With a fit to the RPA's screening (on r2SCAN's bands), we obtain for GaBe₂LiSe₄ (#82) a range-separation parameter of 1.22 Å⁻¹.

Calculations on ordered In₀.₇₅Ga₀.₂₅N (#121) with a fit to the RPA's screening (on r2SCAN's bands) yield a range-separation parameter of 1.32 Å⁻¹.

With a fit to the RPA's screening (on r2SCAN's bands), we obtain for In8Ga3N11 (Cmc21) a range-separation parameter of 1.31 Å⁻¹.

Calculations on SrRbCl₃ (#148) with a fit to the RPA's screening (on r2SCAN's bands) yield a range-separation parameter of 1.23 Å⁻¹.

With a fit to the RPA's screening (on r2SCAN's bands), we obtain for BiAuS2 (P3121) a range-separation parameter of 1.25 Å⁻¹.

Calculations on CO₂ (#167) with a fit to the RPA's screening (on r2SCAN's bands) yield a range-separation parameter of 1.42 Å⁻¹.

Calculations on Sr2Ag2SeSF2 (R3m) with a fit to the RPA's screening (on r2SCAN's bands) yield a range-separation parameter of 1.30 Å⁻¹.

Calculations on Al₃Li₂NaSb₂Te₂Br₂ (#26) with a fit to the RPA's screening (on r2SCAN's bands) yield a range-separation parameter of 1.09 Å⁻¹.